Crystal	Symmetry	System	Functional	Result
MoAl	Cmcm	-	HSE12	calculated band gap 0.0 eV
TaIrAl	No. 107	-	DFT (LDA)	DOS within ~0.2 eV of E$_F$ 0.606 states/eV per atom; mean Fermi velocity ⟨v$_F$⟩ 4.152 10⁵ m/s
LiBaOH	No. 129	-	mBEEF	V/N 15 Å3/atom
CsSrH$_2$F	No. 123	+1% biaxial strain in the (001) plane	MN15	calculated direct band gap 5.137 eV
Si$_3$C$_2$	No. 8	+1.6% biaxial strain in the (001) plane, other dimensions held	GFN1-xTB (tight binding)	DOS within ~0.2 eV of E$_F$ 0.227 states/eV per atom; strain energy 2.225 meV atom⁻¹; average in-plane normal stress (+ tensile, − compressive) 1.891 GPa
Zn$_7$S$_2$Te$_5$	No. 160	-	DFT-PBEsol	average electron effective mass 0.11 m₀
WPd$_4$	No. 139	-	DFT-HSE06	compression modulus 202 GPa
YLa	No. 187	-	rSCAN	DOS within ~0.2 eV of E$_F$ 1.969 states/eV per atom; mean Fermi velocity ⟨v$_F$⟩ 2.731 10⁵ m/s